Calculated properties

monoclinic HfO2(001) between TiN(111) electrodes, Hf atom (bonded to 4 O at 1.99 to 2.26 Å and 1 Ti at 3.10 Å; 2.5 Å into the monoclinic HfO2(001) from the electrode's outer plane) in a stack
functional: LAK ΔSCF on r2SCAN geometries
remark: atoms' shifts narrowly missed their lab check; one small model of the interface; a final state screened by an electron from the metal, up to 1 eV under the poorly screened one; the oxide's binding energies are probably too high
ΔBE (Hf 4f, Fermi-referenced solid minus vacuum-referenced HfF<sub>4</sub> gas): -9.27 eV